Calculated properties

Crystal	Symmetry	Method	Result
Ag3BiCd2O6	C2/m	r²SCAN	average phonon wavenumber 261 cm-1; Debye temperature θD from the average phonon frequency 501 K; maximum phonon gap 17 cm-1; zero-point vibrational energy (ZPVE) 48.5 meV per atom; heat capacity per unit mass at constant volume and 298 K 0.296 J/(g K)
YAu	Cmcm	r²SCAN	yttrium phonon band centre 126 cm-1; gold phonon band centre 78 cm-1